compound, symmetry, system, method, remark, result
PdGa4, Ccce, -, PBEsol, -, cell volume per atom 17.3 Å³ per atom
Sr2CaBi2, "Cmc21, orthorhombic", -, r2SCAN, doubtful: it relaxed to a cell whose proportions differ from the given one's by over 8%, B_0 25 GPa
tetragonal scheelite BiVO4, I41/a, "-3% uniaxial strain along [001], other dimensions held", r2SCAN, -, "computed direct gap E_g,dir 2.373 eV"
Sr2HgGe, "P4/mmm, tetragonal", "67% unlike-species pairs, P4/mmm ordering", PBEsol+D3, doubtful: it includes the strain energy of another functional's geometry, ΔE_f -0.60 eV/atom